Li2HgSiSe4 [I-42m]; DFT (r2SCAN); orientationally averaged effective hole mass (harmonic average): 1.315 m0; Hill-averaged shear modulus G_H: 16.38 GPa; VRH Young's modulus: 42.97 GPa; C11: 57.22 GPa; C12: 36.77 GPa
calcium titanium lead oxide (CaTiPb2O6) [P4mm]; DFT (PBEsol); orientationally averaged effective hole mass (harmonic average): 0.694 m0
lead cadmium iodide (Pb2CdI6) [P-31m]; r2SCAN+rVV10; orientationally averaged effective hole mass (harmonic average): 0.686 m0
GaY3N4 [C2/m]; DFT (PBEsol); orientationally averaged effective hole mass (harmonic average): 0.468 m0
Ga4SiC4 [P63mc], under biaxial strain of -0.75% in the (0001) plane; DFT (PBEsol); orientationally averaged effective hole mass (harmonic average): 0.488 m0; direction-averaged in-plane stress σ_ip (positive for tension): -3.492 GPa
LiGaSTe [Cc]; DFT (r2SCAN) (remark: doubtful); orientationally averaged effective hole mass (harmonic average): 0.769 m0
copper cadmium aluminum selenide (CuCdAlSe3) [Cm], constrained to the CuCdAlS3 lattice; DFT (r2SCAN) (remark: doubtful); orientationally averaged effective hole mass (harmonic average): 0.380 m0
GeBi2Sb2S7 [P-3m1]; r2SCAN+rVV10; orientationally averaged effective hole mass (harmonic average): 0.677 m0
CH4N2Te [Pnma]; r2SCAN+D3(BJ)-ATM+SOC (remark: doubtful); orientationally averaged effective hole mass (harmonic average): 2.121 m0
barium bismuth oxide (Ba2Bi2O5) [P21/c], at 1.5 gigapascals; DFT (r2SCAN); orientationally averaged effective hole mass (harmonic average): 1.429 m0
YTaO4 (yttrium tantalate) [P-4m2], at 10 gigapascals; DFT (r2SCAN) (remark: doubtful: two programs disagree under PBEsol); orientationally averaged effective hole mass (harmonic average): 1.372 m0
Pb3Be3S2Se4 [Cm], +1.5% uniaxial strain along [010], other dimensions held; GLLB-SC; orientationally averaged effective hole mass (harmonic average): 0.697 m0
C16H4Cl4N4 [P-1]; rVV10 (remark: doubtful); orientationally averaged effective hole mass (harmonic average): 1.194 m0
TlGaF6 [R-3], +1.5% biaxial strain in the (0001) plane; optB88-vdW; orientationally averaged effective hole mass (harmonic average): 3.266 m0
ScNbO4 (scandium niobate) [Cmmm], +1.6% axial strain in the [100] direction; DFT (r2SCAN); orientationally averaged effective hole mass (harmonic average): 2.175 m0; E_strained − E_unstrained: 3.866 meV atom⁻¹; uniaxial stress (tension positive): 6.841 GPa
calcium nitride (CaN6) [Fddd], under biaxial strain of -3.6% in the (100) plane; LMBJ (remark: doubtful); orientationally averaged effective hole mass (harmonic average): 3.506 m0